DFT results

CdHgZn4S6 (space group P3m1) / HSE06 / lowest optical phonon frequency at Γ (imaginary shown as negative): 26.86 cm^-1
Pd<sub>2</sub>AgSn<sub>2</sub> (space group P-3m1) / PET-OMAD-S (machine-learned potential) / lowest optical phonon frequency at Γ (imaginary shown as negative): 70.71 cm^-1
tetragonal PtS / CHGNet 0.3.0 (machine-learned potential) / lowest optical phonon frequency at Γ (imaginary shown as negative): -142.2 cm^-1
HP1-SiS<sub>2</sub> (space group P2<sub>1</sub>/c) / rVV10 / lowest optical phonon frequency at Γ (imaginary shown as negative): 80.11 cm^-1
ScInY<sub>2</sub>N<sub>4</sub> (space group C2/m) / PBEsol / lowest optical phonon frequency at Γ (imaginary shown as negative): 109.8 cm^-1 / ⟨ε<sub>∞</sub>⟩: 9.496 / average κ<sub>L</sub> at 300 K: 9.259 W m⁻¹ K⁻¹ / isotropic average of the lattice thermal conductivity tensor at 300 K in the absence of isotopic disorder: 9.264 W m⁻¹ K⁻¹ / static refractive index n(0) averaged over directions: 3.082
NiCoO2 (space group R-3m), +3.6% biaxial strain in the (0001) plane, other dimensions held / rigid-ion Morse (force field) / lowest optical phonon frequency at Γ (imaginary shown as negative): -151.7 cm^-1
TlSe-type InGaTe<sub>2</sub>, +2% (110) biaxial strain, out-of-plane dimension fixed / PBEsol (remark: doubtful) / lowest optical phonon frequency at Γ (imaginary shown as negative): -37.79 cm^-1
Y<sub>4</sub>AsP<sub>2</sub>Se (space group P2/m), (001) in-plane biaxial strain of -0.75% / PBEsol / lowest optical phonon frequency at Γ (imaginary shown as negative): 102.3 cm^-1
Mo<sub>2</sub>Ru (space group I4/mmm) / HSE06 / lowest optical phonon frequency at Γ (imaginary shown as negative): -64.12 cm^-1
CuRh<sub>2</sub>Pt (space group I4/mmm) / PBEsol / lowest optical phonon frequency at Γ (imaginary shown as negative): 168.3 cm^-1 / phonon resistivity ρ<sub>ph</sub> perpendicular to c at T = 300 K: 9.488 uOhm cm / c-axis resistivity due to electron-phonon scattering at 300 K: 24.75 uOhm cm / total EPC strength λ: 0.215 / 300 K electron mean free path: 9.754 nm
YScGa<sub>2</sub>N<sub>4</sub> (space group C2/m) / PBEsol / lowest optical phonon frequency at Γ (imaginary shown as negative): 113.0 cm^-1 / ⟨ε<sub>∞</sub>⟩: 8.976 / static refractive index n(0) averaged over directions: 2.996
Ca2CuGa (space group Fm-3m) / WC / lowest optical phonon frequency at Γ (imaginary shown as negative): 80.75 cm^-1
VPt (space group P4/mmm), +3% biaxial strain in the (100) plane / PET-OMat-S (machine-learned potential) / lowest optical phonon frequency at Γ (imaginary shown as negative): 135.2 cm^-1
TaNi<sub>5</sub> (space group Cmmm) / PBEsol / lowest optical phonon frequency at Γ (imaginary shown as negative): 151.7 cm^-1
Al4AsSb3 (space group P3m1) / r2SCAN / lowest optical phonon frequency at Γ (imaginary shown as negative): 44.93 cm^-1
Au<sub>3</sub>Cu<sub>5</sub> (space group Cmmm), +2.4% (001) biaxial strain, out-of-plane dimension fixed / EAM (force field) / lowest optical phonon frequency at Γ (imaginary shown as negative): 64.33 cm^-1